DFT results

Formula; Space group; Case; Functional; Rigidity modulus [GPa]; E-modulus [GPa]
Ba(OH)2·H2O; Pmc2_1, #26; -; r2SCAN+rVV10; 19; 50
Rh2MnSi; Pmma, #51; -; r2SCAN meta-GGA; 65; 175
monoclinic Cu2SiS3; Cc, #9; -; DFT (PBE); 36; 95
RbTi2OTe2; P4/mmm, #123; no spin; r2SCAN+rVV10; 32; 81
KRhZn4; P4/mmm, #123; -; r2SCAN meta-GGA; 10; 27
HfTi2N3Cl3; Aea2, #41; -; r2SCAN+rVV10; 22; 58
CrB-type ScSi; -; -; DFT (PBE); 70; 172
TbOH; F-43m; -; DFT (PBE); 74; 186